B2 IrAl (space group Pm-3m) by DFT-PBEsol (remark: doubtful) → density of states within about 0.2 eV of the Fermi level 0.268 states/eV per atom